amorphous Ga2O3, O vacancy (charge +1; the missing O was bonded to 3 Ga; nearest metals Ga at 1.8 Å, Ga at 1.8 Å, Ga at 2.8 Å, Ga at 3.1 Å and Ga at 3.6 Å) by HSE06 on r2SCAN geometries (remark: not checked against measurements; a learned potential made the glass; this form is never the stable one in HSE06) → standard deviation of the whole ESR pattern from In, Ga and H hyperfine splittings 81.3 mT, standard deviation of the whole ESR pattern from In, Ga and H hyperfine splittings (without the nucleus that adds most) 34.3 mT, participation ratio of the spin (as a share of a cell of about 180 atoms) 0.034